1. Pt<sub>2</sub>NiAgCo<sub>8</sub> (P2/m): PET-OMat-S (machine-learned potential) volume 12 Å³ per atom